When TiNiRh4Zn2 (space group P4/mmm) is calculated with r²SCAN, the Drude plasma frequency is 2.99 eV, the root-mean-square Fermi velocity is 4.58 ×10⁵ m/s, the ρ·λ is 28.0 ×10⁻¹⁶ Ω m², the lowest plasma frequency ωp is 2.55 eV, the max. plasma freq. is 3.18 eV and the ρ0λ along the best axis is 24.7 ×10⁻¹⁶ Ω m².

When Zr2AuZn6 (space group P-3m1) is calculated with r²SCAN, the Drude plasma frequency is 4.09 eV, the root-mean-square Fermi velocity is 4.38 ×10⁵ m/s, the ρ·λ is 13.6 ×10⁻¹⁶ Ω m², the lowest plasma frequency ωp is 4.07 eV, the max. plasma freq. is 4.11 eV and the ρ0λ along the best axis is 13.2 ×10⁻¹⁶ Ω m².

We ran r²SCAN on NiGaAl (space group Pnma) and found that its Drude plasma frequency is 5.61 eV, its root-mean-square Fermi velocity is 7.22 ×10⁵ m/s, its ρ·λ is 11.7 ×10⁻¹⁶ Ω m², its lowest plasma frequency ωp is 4.98 eV, its max. plasma freq. is 6.02 eV and its ρ0λ along the best axis is 10.0 ×10⁻¹⁶ Ω m².

We ran r²SCAN on MnPt5 (space group P4/mmm) and found that its Drude plasma frequency is 4.83 eV, its root-mean-square Fermi velocity is 3.42 ×10⁵ m/s, its ρ·λ is 9.14 ×10⁻¹⁶ Ω m², its lowest plasma frequency ωp is 2.83 eV, its max. plasma freq. is 5.56 eV and its ρ0λ along the best axis is 7.30 ×10⁻¹⁶ Ω m².

We ran r²SCAN on ScNi2Al5 (space group Immm) and found that its Drude plasma frequency is 4.98 eV, its root-mean-square Fermi velocity is 7.09 ×10⁵ m/s, its ρ·λ is 14.5 ×10⁻¹⁶ Ω m², its lowest plasma frequency ωp is 4.88 eV, its max. plasma freq. is 5.15 eV and its ρ0λ along the best axis is 13.5 ×10⁻¹⁶ Ω m².

We ran r²SCAN on La4Zn2Ga (space group R-3m) and found that its Drude plasma frequency is 2.53 eV, its root-mean-square Fermi velocity is 2.93 ×10⁵ m/s, its ρ·λ is 24.3 ×10⁻¹⁶ Ω m², its lowest plasma frequency ωp is 2.36 eV, its max. plasma freq. is 2.61 eV and its ρ0λ along the best axis is 22.7 ×10⁻¹⁶ Ω m².

We ran r²SCAN+U on K3Ag2CrF9 (space group P-3m1) and found that its Drude plasma frequency is 0.61 eV, its root-mean-square Fermi velocity is 1.08 ×10⁵ m/s, its ρ·λ is 168 ×10⁻¹⁶ Ω m², its lowest plasma frequency ωp is 0.41 eV, its max. plasma freq. is 0.68 eV and its ρ0λ along the best axis is 141 ×10⁻¹⁶ Ω m².

When Ag5Ga4Sn (space group C2/m) is calculated with r²SCAN, the Drude plasma frequency is 6.27 eV, the root-mean-square Fermi velocity is 9.70 ×10⁵ m/s, the ρ·λ is 12.8 ×10⁻¹⁶ Ω m², the lowest plasma frequency ωp is 5.30 eV, the max. plasma freq. is 6.87 eV and the ρ0λ along the best axis is 10.8 ×10⁻¹⁶ Ω m².